r2SCAN+rVV10 run on densified amorphous SiO2, one CH4 molecule, at one cell's bottleneck, in a ring of 8 Si and 8 O atoms, centred 1.65 Å from the nearest atom of the undisturbed glass, closest contact H to O 1.94 Å (remark: not checked against measurements; the glass is a bond-switching model) finished: bottleneck energy of the easiest permeation path through the glass, relative to the permeant in vacuum = 2.49 eV, diffusion activation energy E_D (maximum along the most favourable pathway through the glass, measured from the most stable site) = 2.64 eV, zero-point energy correction to the permeation barrier = 0.18 eV